DFT results

## InAl2PSb2 [Cm, no. 8]
DFT (PBEsol) results
hole mass (harmonic mean over directions): 0.358 m_e

## ordered BeSnP1.5As0.5 [C2, no. 5]
DFT (r2SCAN) results
hole mass (harmonic mean over directions): 0.230 m_e
shear modulus (Hill average): 52.90 GPa
Young's modulus (Hill average): 128.9 GPa
Poisson's ratio (Hill average): 0.218
longitudinal speed of sound in a polycrystal: 5.841 km/s

## ScGe3O6H3 [R3m, no. 160], at a pressure of 3 GPa
DFT (PBEsol) results
hole mass (harmonic mean over directions): 3.073 m_e

## SrBi2O4 [C2/m], -1% biaxial strain in the (100) plane
BLYP+D3 results
hole mass (harmonic mean over directions): 1.984 m_e